According to MACE-MPA-0 (machine-learned potential), a (11-20)-oriented surface of ordered MgSe<sub>0.5</sub>Te<sub>0.5</sub> [No. 166] (film 12.1 angstroms in thickness) has a specific surface energy of 0.4 J m⁻².

According to DFT-HSE06, a neutral vacant Te site (VTe) in Cu1 Se4 Ta4 Te4 [No. 119] (26-atom supercell) (remark: doubtful: the average over energy may be far from the value at the Fermi level itself, and can even change the other way) has an electronic DOS in a window of about ±0.4 eV centered on the Fermi energy of 0.164 states/eV per atom.

According to DFT-r2SCAN, a (110)-oriented surface of caesium hexafluoroplatinate(IV) [No. 225] (film 6.3 angstroms in thickness) has a specific surface energy of 0.2 J m⁻².

According to DFT-PBEsol, Hf3Si2 [P4/mbm] has an electronic DOS in a window of about ±0.4 eV centered on the Fermi energy of 0.644 states/eV per atom.

At the DFT-PBEsol level, a (100)-oriented surface of Ce1 Co1 Ge1 H1 [No. 129] (film 9.9 angstroms in thickness) shows a specific surface energy of 1.5 J m⁻².

At the rVV10 level, a neutral Se vacancy (site 2 of 4) in MoVPt2Se8 [P2] (24-atom cell) (remark: doubtful: the average over energy may be far from the value at the Fermi level itself, and can even change the other way) shows an electronic DOS in a window of about ±0.4 eV centered on the Fermi energy of 0.416 states/eV per atom.

At the DFT-PBEsol level, Ca2 Ge1 Zn3 [No. 26] shows a bulk modulus B of 56 GPa.

At the HISS level, a (10-11) film of RuRh (about 9 Å thick ({20-21} on the underlying hexagonal axes), with Pt for the outermost Rh) shows an E<sub>vac</sub> − E<sub>F</sub> of 5.1 eV.